First-principles data

NiPtCu6 (P4/mmm) | vdW-DF-cx | density of states within about 0.2 eV of the Fermi level: 0.504 states/eV per atom
Br2Cl4SeTl2 (I4/mmm, No. 139), (001) in-plane biaxial strain of -1.5% | HSE06 | strain normal to the (001) plane: 1.410 %
Co5Ni (Cmmm, No. 65), under uniaxial strain of +1.6% in the [100] direction, other dimensions fixed | r2SCAN | net moment: 1.68 μB/atom
AgRuSr2Zn6 (C2/m, No. 12) | r2SCAN+SOC | calculated band gap: 0.00 eV
Ac2AlCrO6 (P4/mmm, No. 123) | CHGNet 0.3.0 (machine-learned potential) (remark: not the ground state) | bulk modulus: 177 GPa
Fe5Ge (P-3m1, No. 164) | PET-OMat-S (machine-learned potential) | bulk modulus: 139 GPa
MnNi2 (P2_1/m, No. 11), +1.5% strain applied along the [100] axis | SevenNet-0 (machine-learned potential) | energy relative to the unstrained cell: 0.867 meV/atom | uniaxial stress, positive in tension: 1.582 GPa
Bi5Cu4U2 (I4/mmm, No. 139) | PBEsol (remark: not the ground state) | net moment: 0.41 μB/atom
C14H8CuAs6O2 (P-1), at 3 GPa | rVV10 | density of states within about 0.4 eV of the Fermi level: 0.100 states/eV per atom
CdInSSb (R3m, No. 160) | HSE06 | calculated smallest direct gap: 0.273 eV
B4Co2Mn (Immm, No. 71), uudd state | HSE06 | calculated band gap: 0.00 eV
Cu3MoS4 (Ima2, No. 46) | r2SCAN | volume: 18.8 Å³/atom
Ga5HfMn2 (I4/mmm, No. 139), ferromagnetic order | vdW-DF-cx (remark: doubtful: it includes the strain energy of another functional's geometry) | energy of formation: -0.24 eV/atom
Ca2Ge2Ni3P2Pd (C2, No. 5) | r2SCAN | density of states within about 0.2 eV of the Fermi level: 0.521 states/eV per atom
hexagonal C40 Si2Ti | MS0 | density of states within about 0.2 eV of the Fermi level: 0.387 states/eV per atom
ordered Sn0.75Si0.25O2 (I-42m, No. 121), at the lattice parameters of Zr3SiO8 | r2SCAN | mean electron mass: 0.20 m_e
BaSb3 (P2_1/c, No. 14), (001) in-plane biaxial strain of -1.2% | HSE06 | calculated band gap: 0.89 eV
CuHf4Mn (P4/mmm, No. 123) | PET-OMat-S (machine-learned potential) | lowest optical phonon at the zone centre (negative if imaginary): 44.64 cm⁻¹
Ge2Mg (I4/mmm, No. 139) | PBEsol | bulk modulus: 57 GPa
fcc Rh, under uniaxial strain of +2% in the [110] direction, other dimensions fixed | PBEsol | density of states within about 0.2 eV of the Fermi level: 1.339 states/eV per atom | mean Fermi velocity: 5.980 10⁵ m/s | energy relative to the unstrained cell: 8.944 meV/atom | uniaxial stress, positive in tension: 10.07 GPa
AgBa2NiSb2 (P-6m2, No. 187) | r2SCAN (remark: without LO-TO splitting) | top optical phonon: 179 cm-1
A15 GeMo3, at a pressure of 6 GPa | LDA (remark: doubtful) | density of states within about 0.2 eV of the Fermi level: 0.502 states/eV per atom
GeSi8Sn3 (Cm, No. 8), -0.75% strain applied along the [001] axis | LDA | volume: 24.2 Å³/atom
chalcopyrite As2MgSi, (100) in-plane biaxial strain of -4.5% | HLE17 | onset of strong absorption (10 per μm): 2.614 eV | reflectance at 589 nm: 28.88 % | refractive index at 589 nm: 3.323 | extinction coefficient at 589 nm: 0.022 | refractive index at 193 nm: 1.766 | extinction coefficient at 193 nm: 2.359